First-principles data

formula, symmetry, case, method, remark, result
an O vacancy with added F near the interface of amorphous SiO2 on amorphous InGaZnO4 (model 2), -, 5.7 Å into the amorphous SiO2 from interface 1, HSE06 hybrid DFT, one site in one model; not checked against measurements, "binding energy versus interstitial F 5.4 Å into amorphous SiO₂, positive if bound, p-type limit with EF at the a-InGaZnO₄ VBM 2.67 eV; binding energy of F relative to interstitial F at 5.4 Å into the amorphous SiO₂, positive for bound, EF at the a-InGaZnO₄ midgap 3.98 eV; F binding energy relative to interstitial F 5.4 Å into a-SiO₂, positive if bound, EF at the CBM of a-InGaZnO₄ 2.67 eV"
wurtzite AlN with Gd on 16.7% of the cation sites, -, "(0001) film at -2% biaxial strain, one quasi-random Al40Gd8N48 cell", DFT-LDA, not checked against measurements, static dielectric constant perpendicular to c at fixed strain 9.64; clamped static relative permittivity along the c axis 11.36
product complex of the gas-phase reaction Hf(CH3)2Cp2 + SiH(OSiH3)3 → HfH(CH3)Cp2 + Si(CH3)(OSiH3)3, -, singlet; second reactant: a molecular model of a hydride; surface modeled: silica, PBE0-D3(BJ)//ωB97X-D3(BJ), not checked against measurements, relative enthalpy ΔH at 298 K (isolated reactants taken as zero) -65.4 kJ/mol
In-Ga-O in the amorphous phase (In:Ga at. ratio 1:2), -, "O atom (bonded to 3 Ga; 2.52 Å from the defect) at interstitial H (charge -1; as H on metal; nearest metals Ga at 1.5 Å, Ga at 2.1 Å, In at 2.8 Å, Ga at 2.8 Å and In at 2.9 Å)", r2SCAN meta-GGA, such values missed their lab check; a learned potential made the glass; usually not the lowest form at this charge, electric quadrupole coupling constant C_Q of the O-17 nucleus 5.00 MHz; EFG asymmetry parameter η 0.47
interstitial Na atom in organosilicate glass (SiCOH) with one methyl per three Si atoms, -, mean over cells' lowest sites, HSE06 on r2SCAN geometries, not checked against measurements; the glass is a bond-switching model, (+1/0) charge transition level above the VBM 6.24 eV
IrAl, Pm3̄m, "(110)-oriented surface, 16.9 Å slab, relaxed in the 1×1 cell, cut between atomic planes 2.12 Å apart, with Ir and Al outermost on both sides", r2SCAN meta-GGA, -, workfunction 5.12 eV
bare W(110) versus β-Si3N4(0001) with 6.0 OH and 6.0 NH per nm², -, "initial uptake of tetrakis(dimethylamido)hafnium after the inhibitor bis(dimethylamino)dimethylsilane (100 Pa; a full layer wherever it stays), precursor at 10 Pa", transition-state theory on optB88-vdW//r2SCAN+rVV10 (no better than guessing on published processes), "r2SCAN+rVV10 missed its lab check on sticking probabilities; first steps on ideal surfaces, not a film's selectivity; the slab has a lower form; this approach missed its lab check on selectivity; uptake on W(110) may be too high; uptake on hydroxylated Si3N4 is rough", "decades of uptake selectivity, W(110) over hydroxylated Si₃N₄, at 150 °C 6.5; decades of uptake selectivity, W(110) over hydroxylated Si₃N₄, at 250 °C 4.5; decades of uptake selectivity, W(110) over hydroxylated Si₃N₄, at 350 °C 3.2"
interstitial H in non-crystalline In-Ga oxide of metal ratio In:Ga = 2:1, -, "180-atom sample no. 5, Fermi level at the conduction band minimum, against ½H2", HSE06 hybrid DFT, "a learned potential made the glass; the activation energy is too high, to judge by measurements", "formation plus migration energy for long-range diffusion, from the lowest-energy site, charge state +1 0.00 eV"
aqueous [Co(C6H5N3)(H2O)5]³⁺, -, "octahedral, singlet, ligand bound by 1 ring N, protonated at ring N; ligand, in any protonation state: benzotriazole", ωB97M-V/SMD//B3LYP-D4 with 12 explicit outer waters, -, total IAO charge on the outer water molecules 0.89 e
isolated system of one neutral manganese atom and one neutral barium atom, -, "lowest electronic state found, spin-unrestricted", scalar-relativistic Hartree-Fock, unlike r2SCAN's, Nα − Nβ at R = 1.4 Å 3; Nα − Nβ at R = 1.5 Å 3; Nα − Nβ at R = 1.6 Å 3; Nα − Nβ at R = 2.4 Å 7; Nα − Nβ at R = 2.6 Å 7
Ru(0001)/amorphous HfO₂/Ru(0001) MIM structure, -, -, DFT (PBEsol), one small model of the interface, areal density of electrons transferred to the electrode (Bader) -0.31 per nm²
gas-phase dissociative attachment (e + HfCl₃(OCH₂CF₃) → OCH₂CF₃ + HfCl₃⁻), -, -, PBE0-D3(BJ)//ωB97X-D3(BJ), not checked against measurements, thermochemical threshold Eth(0 K) 4.00 eV